Task: estimate the r2SCAN+rVV10 result for the band of the rock of SH2 bonded to Zn (mixed with the wag of SH2 bonded to Zn; 3 modes per cell) at the reacting site before the step S-H* + MoO2Cl2 → S-MoO2Cl* + HCl on sphalerite-type ZnS(110) with a 2:1 mix of molecular and dissociated (SH + H) H2S, totaling one molecule per surface Zn (in-plane cell area of 1.2 nm²) (remark: not checked against measurements).
Answer: per-cell infrared absorption intensity for light polarized normal to the surface 6.2 km/mol

Q: What does r2SCAN ΔSCF on r2SCAN+rVV10 geometries give for a C atom (bonded to 3 H and O) of intact adsorbed MeOH on bare w-ZnO(10-10) (coverage 0.75 × 10¹⁴ cm⁻²)?
A: The C 1s binding energy (referenced to the vacuum level of the adsorbate-free surface, calibrated to one measured line) is 291.81 eV.

Task: estimate the r2SCAN+rVV10 + transition-state theory with a kT/h prefactor result for a regular Hf-O bond in the interfacial region of orthorhombic Hf0.5Zr0.5O2(100) on amorphous Al2O3 (0.0 Å into the amorphous Al2O3 from interface 1, total charge 0, reaction: among the atoms of Hf-O + H2, a step that breaks Hf-O and H-H and forms Zr-H, Al-H and O-H) (remark: one path at one site in one model; a more direct path may be much lower; more than one step, with one saddle converged; not checked against measurements).
Answer: log10 of the forward rate constant (s⁻¹) from the ZPE-corrected barrier at 125 °C -13.2, log10 of the forward rate constant (s⁻¹) from the ZPE-corrected barrier at 400 °C -2.3, decadic logarithm of the ZPVE-corrected rate constant of the reverse reaction in s⁻¹ at 125 °C -3.3 and decadic logarithm of the ZPVE-corrected rate constant of the reverse reaction in s⁻¹ at 400 °C 3.6

Q: What does HSE06 give for O_i in the interfacial region of SiO2 on Si(001) (0.4 Å into Si, measured from interface 1, 2 Si bonds (q = +2), 2 Si bonds (q = -2)) (remark: one site in one model; the defect moves or rebonds away from this site; its depth differs with its charge; this method missed its lab check)?
A: The one third of the trace of the 29Si hyperfine tensor A, atom with the most spin, charge state +1 is -405.2 MHz.

Q: What does HSE06+D3(BJ) give for an O vacancy near the interface of amorphous SiO2 on monolayer MoS2 (6.5 Å into the amorphous SiO2 from interface 2, at a site bonded to 2 Si) (remark: one site in one model)?
A: The net spin polarization N↑ − N↓ in charge state 0 is 0.00 Bohr magnetons and the closest Si–Si distance across the vacancy at charge 0 is 2.36 Å.

Task: estimate the r2SCAN result for the CsCl-type IrAl(110) / 4 atomic planes of rock-salt TiN(001) / CsCl-type IrAl(110) junction (written from the bottom layer up, lattice-matched with 7:10:7 surface cells, strains up to 0.6%, close-packed rows misoriented by 9° at the lower interface and 9° at the upper) (remark: an idealized interface).
Answer: interlayer distance between TiN and the upper IrAl 2.56 Å, shortest N-Al contact at the top IrAl-on-TiN interface 2.17 Å, shortest N-Ir contact at the top IrAl-on-TiN interface 2.28 Å, shortest Ti-Al contact at the top IrAl-on-TiN interface 2.89 Å and shortest Ti-Ir contact at the top IrAl-on-TiN interface 2.45 Å

Q: What does r2SCAN+rVV10 give for a Cl atom (in ClH2Si; bonded to Si; accepting 2 H bonds from O) of reacted SiH2Cl2 (split into ClH2Si (on O) and Cl (with no bond to the surface)) on AlN(0001) slab with a mixed top termination of 75% Al–OH and 25% Al–H2O (coverage 1.00 × 10¹⁴ cm⁻²) (remark: the slab has an unscreened polarization field; the surface is metastable, as it has a lower form; other products may be lower)?
A: The Cl–Si bond length is 2.12 Å, the shortest H-bond length H···A (accepted from O) is 2.28 Å and the Δz above the uppermost heavy atom of the adsorbate-free surface is 2.4 Å.

Task: estimate the CCSD(T)//ωB97X-D3(BJ) result for gaseous TaCl4(OSiH3) (name: tetrachloro(siloxo)tantalum) (remark: not checked against measurements).
Answer: ionization energy without geometry relaxation 10.94 eV, adiabatic ionization potential 9.89 eV, vertical first electron affinity 1.95 eV, adiabatic EA 2.31 eV and vertical detachment energy of the anion 2.64 eV

Q: What does LDA give for layered hexagonal phase of AlN containing beryllium at 25% and hafnium at 25% of the cation sites, constrained to stay flat (fully relaxed Al24Be12Hf12N48 supercell, one special quasi-random structure) (remark: not checked against measurements)?
A: The lattice parameter a is 3.307 Å and the unit-cell parameter c is 4.309 Å.

Task: estimate the HSE06 on r2SCAN geometries result for an O atom (neighbours Ga at 1.84 Å (which has 5 O), Ga at 1.90 Å (3 O), Ga at 2.04 Å (5 O); 3.22 Å from the defect) at an O vacancy holding one H (charge 0; as H on metal; the missing O was bonded to 3 Ga; nearest metals Ga at 1.9 Å, Ga at 2.1 Å, Ga at 2.3 Å, Ga at 3.1 Å and Ga at 3.1 Å) in non-crystalline Ga2O3 (remark: not checked against measurements; a learned potential made the glass; this form is never the stable one in HSE06).
Answer: isotropic component of the ¹⁷O hyperfine tensor -143 MHz, smallest-magnitude principal value of the ¹⁷O hyperfine tensor -130 MHz, intermediate-magnitude ¹⁷O A-tensor principal component -130 MHz and largest-magnitude principal component of the oxygen-17 hyperfine interaction -170 MHz

Task: estimate the harmonic transition-state theory on optB88-vdW//rev-vdW-DF2 result for the reaction MoO2Br2* → MoOBr2* + O* on Mo(321) precovered with 7.2 CH3 per nm² (1.11 nm² cell) (remark: the same calculation in rev-vdW-DF2 missed its lab check on clean surfaces' barriers; the barrier may be too high, as the path starts above the reactants' lowest state; the layer rearranges into a higher form than its reference, and a lower one may exist; the search may have missed a lower arrangement of the layer; may be too fast, as any rise to the separated fragments isn't counted).
Answer: base-10 logarithm of the reaction probability per incident gas molecule at 300 °C, if not blocked by the layer 0.0

Q: What does PBEsol ΔSCF on r2SCAN geometries give for an O atom (bonded to 3 Hf at 2.06 to 2.17 Å and 1 Mg at 2.28 Å; bonded to the added Mg; 4.4 Å into the monoclinic HfO2(010) from the electrode's outer plane) at Mg on Hf's site (3.2 Å into the monoclinic HfO2(010) from the electrode's outer plane) in a stack of monoclinic-phase HfO2(010) capacitor with Mo(110) electrodes and 5.6 excess O atoms per nm² (remark: atoms' shifts narrowly missed their lab check; one small model of the interface)?
A: The O 1s binding energy shift with respect to the same atom without the defect is -0.62 eV, the initial-state term of ΔE_B(O 1s) relative to the same atom in the defect-free model is -0.69 eV and the O 1s ΔBE, final-state part (with defect minus without, same atom) is 0.07 eV.

Q: What does RPBE//rev-vdW-DF2 give for the reaction Ni(CH2CHCH2)2(g) + H2(g) → Ni(s) + 2 CH3CHCH2(g) (remark: this method missed its lab check, putting depositions too far uphill)?
A: The electronic energy of reaction is -1.68 eV, the free energy of reaction, ΔG_r, at 200 °C and a partial pressure of 1 bar for each gas is -1.75 eV, the free energy of reaction, ΔG_r, at 300 °C and a partial pressure of 1 bar for each gas is -1.80 eV and the free energy of reaction, ΔG_r, at 400 °C and a partial pressure of 1 bar for each gas is -1.85 eV.

Q: What does r2SCAN give for interstitial Ar in CoSi2 (space group Fm-3m) (most stable site, Ar takes a site of Co and pushes that atom out, Ar next to 8 Si and 1 Co, host Co displaced off the lattice sites)?
A: The partial charge on argon from Bader analysis is -0.22 e and the QTAIM atomic basin volume of Ar is 16.6 Å³.

Q: What does HSE06 give for a hafnium atom occupying a lanthanum lattice site adjacent to a hafnium atom occupying a lanthanum lattice site in hexagonal lanthanum oxide (space group No. 164) (lowest-energy configuration for each charge state) (remark: not checked against measurements)?
A: The change in defect formation energy at -1.5% volumetric strain under hydrostatic deformation, charge state 0 is -51 meV, the change in defect formation energy at +1.5% volumetric strain under hydrostatic deformation, charge state 0 is 15 meV, the formation energy at -2% (001) biaxial strain relative to the unstrained crystal, q = 0 is -448 meV, the formation energy at +2% (001) biaxial strain relative to the unstrained crystal, q = 0 is 262 meV, the change in defect formation energy at -1% strain under uniaxial stress along [100] for charge state 0, most favorable orientation is -86 meV and the change in defect formation energy at +1% strain under uniaxial stress along [100] for charge state 0, most favorable orientation is -67 meV.

Q: What does r2SCAN+rVV10 give for an isolated Ge adatom on TiN(111) with O adsorbed at full coverage on the would-be N sites of the next layer (remark: an idealized termination)?
A: The shortest distance to an O atom at the most stable adsorption site is 1.99 Å, the adatom height at the lowest-energy site, relative to the outermost atom of the clean surface is 1.38 Å, the net Bader charge at the lowest-energy adsorption site is 1.38 e and the magnitude of the adatom's Hirshfeld magnetic moment (spin only) at the lowest-energy site is 0.00 Bohr magnetons.

Q: What does r2SCAN give for an In atom (bonded to 5 O; 3.11 Å from the defect) at interstitial H (charge +1; as a hydroxyl; nearest metals Ga at 2.3 Å, Ga at 2.6 Å, In at 2.6 Å, In at 3.0 Å and Ga at 3.0 Å) in amorphous oxide with a metal composition of In:Ga:Zn = 2:3:1 (remark: such values missed their lab check, which had only other elements; a learned potential made the glass)?
A: The ¹¹⁵In nuclear quadrupole coupling constant (C_Q) is 167 MHz and the electric-field-gradient (EFG) asymmetry η is 0.73.

Q: What does HSE06 + transition-state theory with a kT/h prefactor give for an O vacancy near the interface of Al-doped HfO2/SiO2 on Si(001) (2.3 Å into the amorphous SiO2 from interface 2, the first interface of SiO2 with HfO2, total charge 0, reaction: Si-Si + H2 → Si-H + H-Si) (remark: one path at one site in one model; an end point may not be fully relaxed; the path dips below its start; not checked against measurements)?
A: The log10 of the forward rate constant (s⁻¹) from the ZPE-corrected barrier at 125 °C is -10.8 and the log10 of the forward rate constant (s⁻¹) from the ZPE-corrected barrier at 400 °C is -0.9.

Task: estimate the TASK on r2SCAN geometries result for MgZnO2:Nb (space group Pmc2₁) with Nb substituting 12.5% of Mg, [Nb_Mg] = 2.6×10²¹ cm⁻³ (atomically ordered alloy, neutral dopants on a regular lattice, r2SCAN cell of the dopant-free crystal, SOC off) (remark: not checked against measurements).
Answer: mean energy of the majority-spin Nb d level in the conduction band relative to the VBM 5.88 eV, lower band edge of the majority-channel Nb d resonance in the conduction band with respect to the VBM 5.50 eV, majority-spin Nb d CB resonance, upper edge above E_v 7.19 eV, occupation of the majority-spin Nb d level in the conduction band 0.0 % and Nb site-projected fraction of the majority-channel Nb d-like CB states 62 %

Task: estimate the HSE06 on r2SCAN geometries result for an O atom (neighbours In at 2.14 Å (which has 6 O), In at 2.16 Å (5 O), In at 2.17 Å (6 O), In at 2.27 Å (5 O); 2.53 Å from the defect) at an O vacancy holding two H (charge 0; as two H on metals; the missing O was bonded to 1 In and 2 Ga; nearest metals Ga at 2.0 Å, Ga at 2.1 Å, In at 2.4 Å, In at 2.9 Å and Ga at 3.6 Å) in amorphous InGaO_x (In/Ga = 2/1) (remark: such values missed their lab check; a learned potential made the glass).
Answer: C_Q(¹⁷O) 2.66 MHz and electric-field-gradient (EFG) asymmetry η 0.44

Task: estimate the r2SCAN+rVV10 result for wurtzite AlN with Li on 8.33% of the cation sites and P on 8.33% of the cation sites (stress-free, one quasi-random Al40Li4P4N48 cell, uniform polarization reversal through the layered hexagonal structure) (remark: this method missed its lab check; real films switch at far lower fields).
Answer: forward-switching intrinsic E_c, from the steepest gradient of the energy–polarization path 23.4 MV/cm and ideal coercive field from the steepest point of the switching energy profile, backward 22.7 MV/cm

Task: estimate the r2SCAN-D4//ωB97X-D3(BJ) result for the gas-phase dissociative ionization e⁻ + ZrCl(NMe2)2 → ZrCl(NMe2) + NMe2⁺ (rearranged) + 2 e⁻ (remark: not checked against measurements; a ground state's spin is unsure).
Answer: minimum energy thermochemically required for the reaction at 0 K 9.81 eV

Q: What does transition-state theory with Eckart tunneling on ωB97M-V//ωB97X-D3(BJ) give for the gas-phase formation of ReHF5 and SiHCl2F from ReF6 and SiH2Cl2 via ligand exchange (remark: not checked against measurements; strong spin-orbit coupling is left out)?
A: The log₁₀[k_∞(100 °C)/(cm³ molec⁻¹ s⁻¹)] is -26.2, the log₁₀[k_∞(200 °C)/(cm³ molec⁻¹ s⁻¹)] is -23.8, the log₁₀[k_∞(300 °C)/(cm³ molec⁻¹ s⁻¹)] is -22.2 and the log₁₀[k_∞(400 °C)/(cm³ molec⁻¹ s⁻¹)] is -21.0.

Q: What does r2SCAN+rVV10 give for the band of the C-C stretch of CH bonded to two C and Hf (mixed with the bend of CH bonded to two C and Hf; 2 modes per cell) at the reacting site after the step O-H* + HfCp(NMe2)3 → O-Hf(C5H5)(NMe2)2* + HNMe2 on hydroxylated (101) face of α-cristobalite SiO2 with 4.9 OH nm⁻² present as single silanols (in-plane cell area of 1.6 nm²) (remark: such values missed their lab check in r2SCAN+rVV10; the product may have lower forms)?
A: The harmonic band position averaged over modes with intensities as weights is 1394 cm^-1 and the harmonic wavenumber with deuterium substituted for hydrogen is 1365 cm^-1.

Task: estimate the ωB97X-D3(BJ) result for the transition state of the gas-phase protolysis SiH(CH3)3 + CH3C(O)OH → Si(CH3)3(OC(CH3)(O)) + H2 (singlet path).
Answer: interatomic distance of the nascent H-H bond 0.94 Å and Mayer bond order of the forming H-H bond 0.50

Q: What does rev-vdW-DF2 give for cyclo[CCCH2CH2CCHCH2CH2] adsorbed on Ir(100) (remark: this method missed its lab check)?
A: The E_f (vs. CH4(g), H2(g)) is 5.79 eV.

Task: estimate the r2SCAN+rVV10 result for a single Mo adatom on Al(111) under 3% of biaxial compression (remark: the adatom is metastable, as it's lower once it enters or rearranges the surface; functionals disagree on its spin).
Answer: energy change on swapping places with a surface atom -2.941 eV

Task: estimate the rev-vdW-DF2 result for the band of the Si-H stretch of SiH bonded to two Ge and Si (one mode per cell) at the reacting site after the step BH3(g) → BH2* + H* (at the two atoms of one dimer (bare Si and bare Si)) on adsorbate-free Si0.25Ge0.75(001)-2×1 (in-plane cell area of 2.5 nm²) (remark: not checked against measurements; the product may have lower forms).
Answer: per-cell infrared absorption intensity for light polarized normal to the surface 7.8 km/mol

Q: What does r2SCAN give for a Ga atom (bonded to 4 O; to 5 O without the defect; 2.32 Å from the defect) at an O vacancy (charge +2; the missing O was bonded to 2 In, 1 Ga and 1 Zn; nearest metals Zn at 2.3 Å, Ga at 2.3 Å, In at 2.4 Å, In at 2.4 Å and Zn at 3.7 Å) in InGaZnO4 quenched into the amorphous state at 3 K ps⁻¹ (remark: such values missed their lab check; a learned potential made the glass)?
A: The ⁷¹Ga quadrupole coupling C_Q (eQV_zz/h) is 27.1 MHz and the electric-field-gradient (EFG) asymmetry η is 0.38.

Q: What does DD-PBE0 on HSE06 geometries give for the oxygen vacancy adjacent to a carbon atom occupying an oxygen lattice site in ferroelectric orthorhombic hafnium oxide (charge +3, spin 1/2, on the O site with 3 Hf at a mean 2.10 Å and the O site with 4 Hf at a mean 2.18 Å, about C1 symmetry, nucleus: Hf with 7 O at 2.03 to 2.26 Å, 4.72 Å from the atom with the most spin) (remark: the electron may be partly the host's own)?
A: The spin density integrated over the atom's Voronoi cell is 0.005 electrons.

Q: What does PBEsol on r2SCAN geometries give for Al interstitial in a-W2N (relaxed from the largest voids, site-averaged) (remark: the same calculation in r2SCAN missed its lab check; a learned potential made the glass; other atoms move most in some hops; the glass settled further at some sites; an estimate, as the glass settled further at some sites; single hops understate the barrier to diffusion)?
A: The solution energy at the easiest hop's saddle against bulk Al is 1.52 eV.

Q: What does RPBE//rev-vdW-DF2 give for the reaction CH4* → CH3* + H* on Si-terminated tetragonal MoSi2(112) precovered with 6.5 CH3 per nm² (1.24 nm² cell) (remark: the surface itself rearranges; the layer has a lower arrangement that the search missed; may include a further rebuilding of the surface; the reactant is unbound in this method, so this means little)?
A: The forward activation barrier from the adsorbed reactant is 2.56 eV.